{"formula": "hafnium silicate", "sg": "No. 141", "case": "(La_Hf–P_Si) defect complex, charge +1, spin 1/2, about C2v symmetry, nucleus: O with 1 Si at 1.62 Å, 1 Hf at 2.15 Å and 1 La at 2.43 Å, with the most spin, mean of 2 alike", "xc": "HSE06", "¹⁷O Fermi contact term [MHz]": -12.9, "axial component of the ¹⁷O hyperfine tensor, (A∥ − A_iso)/2 [MHz]": -28.3, "¹⁷O quadrupolar coupling constant CQ [MHz]": 4.03, "asymmetry parameter η": 0.61, "Voronoi spin population of the atom [electrons]": 0.168, "s-orbital spin population in the atom's PAW sphere [electrons]": 0.003}
{"formula": "cubic yttrium oxide", "sg": "No. 206", "case": "Cu_Y center, charge +1, spin 1/2, on the Y site with 6 O at a mean 2.28 Å, about C1 symmetry, nucleus: O with 4 Y at 2.28 to 2.37 Å, 2.7 Å from the atom with the most spin", "xc": "HSE06", "¹⁷O Fermi contact term [MHz]": -21.0, "axial component of the ¹⁷O hyperfine tensor, (A∥ − A_iso)/2 [MHz]": -18.4, "¹⁷O quadrupolar coupling constant CQ [MHz]": -1.74, "asymmetry parameter η": 0.60, "Voronoi spin population of the atom [electrons]": 0.106, "s-orbital spin population in the atom's PAW sphere [electrons]": 0.003}
{"formula": "monoclinic zirconia", "case": "(C_O–Ge_Zr) defect complex, charge -1, spin 1/2, on the O site with 4 Zr at a mean 2.21 Å, about C1 symmetry, nucleus: O with 3 Zr at 2.08 to 2.15 Å, 2.61 Å from the atom with the most spin", "xc": "HSE06", "remark": "this charge is never the stable one", "¹⁷O Fermi contact term [MHz]": -23.9, "axial component of the ¹⁷O hyperfine tensor, (A∥ − A_iso)/2 [MHz]": -11.1, "¹⁷O quadrupolar coupling constant CQ [MHz]": 1.47, "asymmetry parameter η": 0.61, "Voronoi spin population of the atom [electrons]": 0.069, "s-orbital spin population in the atom's PAW sphere [electrons]": 0.003}
{"formula": "α-quartz GeO2", "sg": "P3121", "case": "F on O's site next to interstitial H, charge +1, spin 1/2, about C1 symmetry, nucleus: O with 2 Ge at 1.74 to 1.76 Å, 3.24 Å from the atom with the most spin", "xc": "HSE06", "remark": "this charge is never the stable one", "¹⁷O Fermi contact term [MHz]": -11.0, "axial component of the ¹⁷O hyperfine tensor, (A∥ − A_iso)/2 [MHz]": -2.15, "¹⁷O quadrupolar coupling constant CQ [MHz]": -7.51, "asymmetry parameter η": 0.53, "Voronoi spin population of the atom [electrons]": 0.019, "s-orbital spin population in the atom's PAW sphere [electrons]": 0.001}
{"formula": "baddeleyite-type hafnium oxide", "case": "(Si_Hf–W_Hf) defect complex, charge -1, spin 1/2, about C1 symmetry, nucleus: O with 1 Si at 1.67 Å and 2 Hf at 2.11 to 2.19 Å, 4.89 Å from the atom with the most spin", "xc": "PBEsol on HSE06 geometries", "remark": "may be spin-contaminated", "¹⁷O Fermi contact term [MHz]": 57.6, "axial component of the ¹⁷O hyperfine tensor, (A∥ − A_iso)/2 [MHz]": 7.54, "¹⁷O quadrupolar coupling constant CQ [MHz]": -3.13, "Voronoi spin population of the atom [electrons]": -0.049}
{"formula": "theta-alumina", "case": "(Hf_Al–v_Al) defect complex, charge -1, spin 1/2, on the Al site with 4 O at a mean 1.77 Å and the Al site with 6 O at a mean 1.93 Å, about Cs symmetry, nucleus: O with 2 Al at 1.89 to 1.90 Å, with the most spin", "xc": "PBEsol on HSE06 geometries", "¹⁷O Fermi contact term [MHz]": -28.7, "axial component of the ¹⁷O hyperfine tensor, (A∥ − A_iso)/2 [MHz]": -107, "¹⁷O quadrupolar coupling constant CQ [MHz]": -11.9, "Voronoi spin population of the atom [electrons]": 0.728}
{"formula": "low quartz (silica)", "case": "(Zr_Si–Na_i) defect complex, charge 0, spin 1/2, about C1 symmetry, nucleus: O with 1 Si at 1.58 Å, 1 Zr at 2.06 Å and 1 Na at 2.14 Å, 2.06 Å from the atom with the most spin", "xc": "HSE06", "remark": "this charge is never the stable one", "¹⁷O Fermi contact term [MHz]": -9.11, "axial component of the ¹⁷O hyperfine tensor, (A∥ − A_iso)/2 [MHz]": -3.11, "¹⁷O quadrupolar coupling constant CQ [MHz]": -3.52, "asymmetry parameter η": 0.20, "Voronoi spin population of the atom [electrons]": 0.048, "s-orbital spin population in the atom's PAW sphere [electrons]": 0.001}
{"formula": "rock salt magnesium oxide", "case": "(B_Mg–Sc_Mg) defect complex, charge -1, spin 1/2, about Cs symmetry, nucleus: O with 1 B at 1.37 Å and 5 Mg at 2.05 to 2.41 Å, 1.37 Å from the atom with the most spin", "xc": "HSE06", "¹⁷O Fermi contact term [MHz]": -8.22, "axial component of the ¹⁷O hyperfine tensor, (A∥ − A_iso)/2 [MHz]": -13.1, "¹⁷O quadrupolar coupling constant CQ [MHz]": 2.87, "asymmetry parameter η": 0.32, "Voronoi spin population of the atom [electrons]": 0.068, "s-orbital spin population in the atom's PAW sphere [electrons]": 0.001}